DFT results

r2SCAN run on In₅Pu in Cmmm, no. 65 finished: rigidity modulus = 17 GPa, E-modulus = 46 GPa
r2SCAN run on GaCo₄Fe₇ in P1̄, no. 2 finished: rigidity modulus = 98 GPa, E-modulus = 249 GPa
r2SCAN run on Nb₃TiC₄ in Cmmm, no. 65 finished: rigidity modulus = 213 GPa, E-modulus = 517 GPa
r2SCAN run on MgGa10O16 in R3m finished: rigidity modulus = 80 GPa, E-modulus = 211 GPa
r²SCAN+rVV10 run on perovskite HfCaO₃ finished: rigidity modulus = 102 GPa, E-modulus = 256 GPa
r2SCAN run on ZrMo2B2 in P4/mbm finished: rigidity modulus = 159 GPa, E-modulus = 390 GPa
r2SCAN run on NiLi₂O₃ in C2/m, no. 12 finished: rigidity modulus = 91 GPa, E-modulus = 223 GPa
r²SCAN+rVV10 run on AuTh₃ in Cmcm, no. 63 finished: rigidity modulus = 27 GPa, E-modulus = 71 GPa
r2SCAN run on InSc₄N₃ in P6₃/mmc, no. 194 finished: rigidity modulus = 105 GPa, E-modulus = 253 GPa
r2SCAN run on In₆Au₄Rb in P6̄m2, no. 187 finished: rigidity modulus = 24 GPa, E-modulus = 65 GPa
r²SCAN+rVV10 run on VCu₂KSe₄ in Ama2, no. 40 finished: rigidity modulus = 12 GPa, E-modulus = 32 GPa
r²SCAN+rVV10 run on sodalite-type Al₆Ca₄O₁₃ finished: rigidity modulus = 34 GPa, E-modulus = 93 GPa
r²SCAN+U run on FeSb₃P₆O₂₄ in R3, no. 146 finished: rigidity modulus = 49 GPa, E-modulus = 119 GPa
r2SCAN run on InMo₂N in P6₃/mmc, no. 194 finished: rigidity modulus = 42 GPa, E-modulus = 113 GPa
r²SCAN+rVV10 run on AlMg₂AgTe₄ in I4̄2m, no. 121 finished: rigidity modulus = 14 GPa, E-modulus = 39 GPa
r²SCAN+D4 run on GeSeS in P21/c finished: rigidity modulus = 7 GPa, E-modulus = 19 GPa
r²SCAN+rVV10 run on SnGe₃ in P4̄m2, no. 115 finished: rigidity modulus = 42 GPa, E-modulus = 104 GPa
r2SCAN run on Li3Pd4Cu2 in P-3m1 finished: rigidity modulus = 32 GPa, E-modulus = 87 GPa
r²SCAN+rVV10 run on CdMgTeS in R3m, no. 160 finished: rigidity modulus = 16 GPa, E-modulus = 43 GPa
r²SCAN+U run on VMg₁₄CaO₁₆ in P4/mmm, no. 123 finished: rigidity modulus = 125 GPa, E-modulus = 299 GPa
r2SCAN run on AlCd₂AgSe₄ in Pmn2₁, no. 31 finished: rigidity modulus = 16 GPa, E-modulus = 44 GPa
r2SCAN run on Hf₃NaN₄ in P6₃/mmc, no. 194 finished: rigidity modulus = 99 GPa, E-modulus = 247 GPa
r2SCAN run on GaZnLuO₄ in P2/m, no. 10 finished: rigidity modulus = 67 GPa, E-modulus = 179 GPa
r²SCAN+U run on Rb4CuSi2O7 in P-1 finished: rigidity modulus = 17 GPa, E-modulus = 45 GPa